Calculated properties

MACE-MPA-0 (machine-learned potential) gives hexagonal Ni<sub>6</sub>BGa<sub>2</sub> (P-62m, hexagonal) a lowest zone-center optical phonon frequency (negative if imaginary) of 88.09 cm^-1. PET-OMAD-S (machine-learned potential) gives HgZnSSe (R3m) (-3.6% uniaxial strain along [0001]) a lowest zone-center optical phonon frequency (negative if imaginary) of 29.41 cm^-1. PBE gives SnSi3 (R3m) a lowest zone-center optical phonon frequency (negative if imaginary) of 77.00 cm^-1. PBE predicts that a sheet of BSb has a lowest zone-center optical phonon frequency (negative if imaginary) of 85.92 cm^-1. PBE+D3(BJ)-ATM gives alpha-cristobalite SiO2 (P41212) (at 3 GPa) a lowest zone-center optical phonon frequency (negative if imaginary) of 80.75 cm^-1. PBE gives a sheet of ordered MnCl<sub>1.5</sub>Br<sub>1.5</sub> a lowest zone-center optical phonon frequency (negative if imaginary) of -106.5 cm^-1. r2SCAN predicts that orthorhombic ordered Mg<sub>0.5</sub>Zn<sub>0.5</sub>O (Cmmm, orthorhombic) (biaxial ε<sub>∥</sub> = +0.8%, (001) plane) has a lowest zone-center optical phonon frequency (negative if imaginary) of 75.24 cm^-1. PBEsol gives Cd2ZnTe3 (Imm2) a lowest zone-center optical phonon frequency (negative if imaginary) of 33.61 cm^-1.